First-principles data

formula, symmetry, functional, remark, magnetic moment [μB per atom], experiment
triclinic Cs₂MnO₄, "P1̄, no. 2", r2SCAN+U, the magnetic order is undecided, 0.14, -
monoclinic Li₂CeO₃, "C2/m, no. 12", r²SCAN, -, 0.00, -
CsCrSe2, R-3m, GGA-PBE, -, 0.00, -
trigonal La₂SbI₂, "P3̄m1, no. 164", r2SCAN+D4, -, 0.00, -
NaOsSiO5, C2/c, r²SCAN, -, 0.00, -
cubic Li₅Cu₃S₄, "P4̄3m, no. 215", r²SCAN, -, 0.00, -
cubic HeFe₂F₆, "Fm3̄m, no. 225", r2SCAN+U, -, 0.00, -
triclinic AlPO₄·H₂O, "P1, no. 1", r²SCAN, -, 0.00, -
orthorhombic Na₂Mn₃S₄, "C222, no. 21", r²SCAN, -, 0.00, -
Li5Cr3O8, P1, r2SCAN+U, -, 0.44, -
orthorhombic S₂Br₂, "Aea2, no. 41", r2SCAN+D4, -, 0.00, -
cubic Co₂NbSn, "Fm3̄m, no. 225", r²SCAN, -, 0.75, saturation moment per atom 0.172 μB